Simulation summary

β-Si3N4(0001) with 6.0 OH and 6.0 NH per nm², reaction C4H12NOSi* + H* → C4H13NOSi at a full inhibitor layer of bis(dimethylamino)dimethylsilane (bound by SiMe2(NMe2)2 + H* → SiC4H12N* + C2H7N; 2.0 per nm²), 1.50 nm² cell | HSE06-D3(BJ)//r2SCAN+rVV10 (remark: r2SCAN+rVV10 missed its lab check on layers' densities and losses; the product isn't quite the equation's; the slab has a lower form) | overall reaction energy to the desorbed, non-interacting products: 4.59 eV
the reaction O2* → 2 O* on Rh(111) precovered with 6.0 CO per nm², 1.01 nm² cell | RPBE//rev-vdW-DF2 (remark: not checked against measurements) | ΔE of reaction with adsorbates at infinite separation: -2.14 eV
RuI3(ads) → RuI2(ads) + I(ads) on the Ru(0001) surface | RPBE//rev-vdW-DF2 (remark: this method puts whole depositions too far uphill) | ΔE of reaction with adsorbates at infinite separation: -0.33 eV
porous low-k organosilicate glass (SiCOH) with two methyl groups per three Si atoms (simulated as Si27C18O45H54), reaction Si-O + NH3 → Si-NH2 + H-O of one molecule with one Si-O bond, representative scissile bond of 1.62 Å, attacked Si center bearing 3 O and 1 C, departing O 2-fold coordinated by Si with a bond angle of 141° | rev-vdW-DF2 on r2SCAN+rVV10 geometries (remark: the same calculation in r2SCAN+rVV10 missed its lab check on reaction energies; the glass is a bond-switching model) | reaction energy ΔE referenced to the isolated molecule and the bare glass, negative if favorable: 0.62 eV
bare tungsten(110), reaction Hf(OiPr)4 → C12H27HfO4* + H* (by C-H scission; Hf(OiPr)4 = tetraisopropoxohafnium) at a full inhibitor layer of (dimethylamino)trimethylsilane (bound by SiMe3(NMe2) → SiC5H14N* + ½ H2; 2.0 per nm²), in-plane cell area 1.48 nm² | optB88-vdW//r2SCAN+rVV10 (remark: not checked against measurements; the inhibitors move aside, over an unknown barrier) | reaction energy from the separated reactants to the adsorbed products: -0.35 eV
Mo(321) surface reaction step Al(CH3)3(s) + MoOCl4(s) → Al(CH3)3Cl(s) + MoOCl3(s), with (s) denoting an adsorbed surface species | RPBE//rev-vdW-DF2 (remark: this method puts whole depositions too far uphill) | ΔE of reaction with adsorbates at infinite separation: -0.22 eV
otherwise H-covered silicon(001)-2×1, strained by +1.5% in-plane, reaction Cl* + H* → HCl(g) (recombinative desorption; both atoms leave one Si atom) with both atoms from the first of two neighbouring top atoms that aren't dimerised (SiH-Cl and SiH-H), in-plane supercell area 2.44 nm² | r2SCAN+rVV10 (remark: not checked against measurements) | energy change of reaction, final state = separated products: 2.53 eV | energy change of reaction up to the adsorbed products: 2.23 eV | ΔE_des of the gaseous product: 0.30 eV
CH3CH(CH3)OH(ads) → CH3C(CH3)OH(ads) + H(ads) on the Ni(111) surface | RPBE//rev-vdW-DF2 (remark: not checked against measurements) | ΔE of reaction with adsorbates at infinite separation: 0.59 eV
amorphous SiO2 with 4.1 OH per nm², reaction [C2H3O2]* + Hf(MeCp)2Me2 → Me* + [C2H3O2]Hf(MeCp)2Me (Hf(MeCp)2Me2 = dimethylbis(methylcyclopentadienyl)hafnium) at a full inhibitor layer of acetic acid (bound by AcOH + OH* → C2H3O2* + H2O; 3.4 per nm²), 1.45 nm² cell | optB88-vdW//r2SCAN+rVV10 (remark: not checked against measurements; one patch of a glass that a learned potential made; the separated products may be too high; the slab has a lower form) | reaction energy from the separated reactants to the separated products: -0.36 eV
B–N bond cleavage in adsorbed BN on Ir(211), leaving B* and N* | RPBE//rev-vdW-DF2 (remark: not checked against measurements) | ΔE of reaction with adsorbates at infinite separation: -0.13 eV
reaction SiBr3I* → SiBr3* + I* on Si-terminated ZrSi2(021) (axes c < a < b) | optB88-vdW//rev-vdW-DF2 (remark: not checked against measurements) | ΔE of reaction with adsorbates at infinite separation: -1.73 eV
the reaction Al(Me-amd)I2* → AlI2* + Me-amd* on Al/Ir-terminated IrAl(110), Me-amd: N,N'-dimethylacetamidinate | RPBE//rev-vdW-DF2 (remark: this method puts whole depositions too far uphill; an adsorbate has partly split) | ΔE of reaction with adsorbates at infinite separation: -0.04 eV
elementary step Al(C2H5)2* + * → Al(C2H5)* + C2H5* on Al-terminated Al3Ta(110) | RPBE//rev-vdW-DF2 (remark: this method puts whole depositions too far uphill) | ΔE of reaction with adsorbates at infinite separation: 0.13 eV
surface reaction Ta(NH)I(a) → TaNI(a) + H(a) on the N termination of ε-TaN(10-11) | RPBE//rev-vdW-DF2 (remark: this method puts whole depositions too far uphill) | ΔE of reaction with adsorbates at infinite separation: -0.49 eV
amorphous HfO2 with 6.7 OH per nm², reaction O-H* + B2H6 → O-B2H5* + H2, 1.19 nm² cell | HSE06-D3(BJ)//r2SCAN+rVV10 (remark: not checked against measurements; one patch of a glass that a learned potential made; other bonds change too) | reaction energy from the separated reactants to the adsorbed products: -0.61 eV | reaction energy from the separated reactants to the separated products: -0.51 eV | gaseous product desorption energy: 0.10 eV
bond scission in adsorbed CH3OH yielding CH3O* + H* on the Ni/Si termination of NiSi(010) (Miller indices for b < a < c) | optB88-vdW//rev-vdW-DF2 (remark: not checked against measurements) | ΔE of reaction with adsorbates at infinite separation: -1.02 eV
the reaction SiH2OCH(CH3)2* → SiHOCH(CH3)2* + H* on Si-terminated C54-TiSi2(111) | optB88-vdW//rev-vdW-DF2 (remark: not checked against measurements) | ΔE of reaction with adsorbates at infinite separation: -0.01 eV
reaction Al(acac)(CH3)2* → Al(acac)(CH3)* + CH3* on Al-terminated θ-CuAl2(001), acac: acetylacetonate | rev-vdW-DF2 (remark: this method puts whole depositions too far uphill) | ΔE of reaction with adsorbates at infinite separation: -0.14 eV
bare copper(111), reaction [C6H6N]* + Hf(OiPr)4 → OiPr* + [C6H6N]Hf(OiPr)3 (Hf(OiPr)4 = tetraisopropoxohafnium) at a full inhibitor layer of aniline (bound by aniline → C6H6N* + ½ H2; 5.4 per nm²), in-plane cell area 1.48 nm² | rev-vdW-DF2//r2SCAN+rVV10 (remark: not checked against measurements; a surface atom is drawn up, over an unknown barrier) | reaction energy from the separated reactants to the adsorbed products: 0.69 eV | reaction energy from the separated reactants to the separated products: 2.14 eV
surface reaction PH2* → PH* + H* on the Ni-terminated δ-Ni2Si(100) surface (axes b < a < c) | optB88-vdW//rev-vdW-DF2 (remark: not checked against measurements) | ΔE of reaction with adsorbates at infinite separation: 0.22 eV
the reaction CH2CHC* → CHCHC* + H* on N/Ti-terminated TiN(100) | optB88-vdW//rev-vdW-DF2 (remark: not checked against measurements) | ΔE of reaction with adsorbates at infinite separation: 0.91 eV
reaction Al(N(CH3)2)I2* → AlI2* + N(CH3)2* on Al/Sc-terminated Al3Sc(111) | rev-vdW-DF2 (remark: this method puts whole depositions too far uphill) | ΔE of reaction with adsorbates at infinite separation: 0.44 eV
the reaction CHNH* → CH* + NH* on Hf/N-terminated HfN(100) | optB88-vdW//rev-vdW-DF2 (remark: not checked against measurements; the program warned about an electronic state) | ΔE of reaction with adsorbates at infinite separation: 1.00 eV
dissociation of adsorbed AlClI2 into AlClI* and I* on Al-terminated Al3Ti(110) | rev-vdW-DF2 (remark: this method puts whole depositions too far uphill) | ΔE of reaction with adsorbates at infinite separation: 0.03 eV